PtHfS2 (space group R-3m) was studied in PBEsol (remark: without LO-TO splitting), where its highest-frequency Γ mode without LO–TO splitting equals 459 1/cm. Within MEAM (force field), PtNi3 (space group R-3m) (+1.5% shear strain between [1-100] and [0001]) (remark: without LO-TO splitting) is found to have a highest-frequency Γ mode without LO–TO splitting of 284 1/cm. Ni3FeCo4 (space group Im-3m) was studied in MEAM (force field) (remark: without LO-TO splitting), where its highest-frequency Γ mode without LO–TO splitting equals 329 1/cm. Within r2SCAN, AgEuSeF (space group P4/nmm) (+1% uniaxial strain parallel to [110]) (remark: without LO-TO splitting) is found to have a highest-frequency Γ mode without LO–TO splitting of 280 1/cm. Within EAM (force field), CoNi5 (space group P-62m) (on the lattice of CoPd5) (remark: without LO-TO splitting) is found to have a highest-frequency Γ mode without LO–TO splitting of 140 1/cm. Within r2SCAN, rock-salt HfC (space group Fm-3m) (+2% biaxial strain in the (111) plane) (remark: without LO-TO splitting) is found to have a highest-frequency Γ mode without LO–TO splitting of 396 1/cm. Within PBEsol, Mo4Ta (space group R-3m) (remark: without LO-TO splitting) is found to have a highest-frequency Γ mode without LO–TO splitting of 246 1/cm. Within PBEsol, K2Rb3CsAs2 (space group P3m1) (remark: without LO-TO splitting) is found to have a highest-frequency Γ mode without LO–TO splitting of 126 1/cm. Within r2SCAN, Cu5Rh (space group Cmmm) (remark: without LO-TO splitting) is found to have a highest-frequency Γ mode without LO–TO splitting of 256 1/cm. CoIn (space group Pm-3m) (on the lattice of RhIn) was studied in HSE06 (remark: without LO-TO splitting), where its highest-frequency Γ mode without LO–TO splitting equals 172 1/cm. Sn2CaSb (space group P4/mmm) was studied in HSE06 (remark: without LO-TO splitting), where its highest-frequency Γ mode without LO–TO splitting equals 184 1/cm. AlBAs2 (space group P-4m2) (+0.75% isotropic strain within the (001) plane) was studied in HSE06 (remark: without LO-TO splitting), where its highest-frequency Γ mode without LO–TO splitting equals 637 1/cm. AlInO2 (space group P6_3/mmc) was studied in vdW-DF2 (remark: without LO-TO splitting), where its highest-frequency Γ mode without LO–TO splitting equals 612 1/cm. Within HSE06, Cu2Zr3Hf (space group P4mm) (remark: without LO-TO splitting) is found to have a highest-frequency Γ mode without LO–TO splitting of 205 1/cm. PS (space group C2/c) (P = 3 GPa) was studied in rVV10 (remark: without LO-TO splitting), where its highest-frequency Γ mode without LO–TO splitting equals 443 1/cm. In2K3Br5 (space group I4/mmm) ([110]–[001] shear strain: +3.38%) was studied in CAM-B3LYP (remark: without LO-TO splitting), where its highest-frequency Γ mode without LO–TO splitting equals 135 1/cm.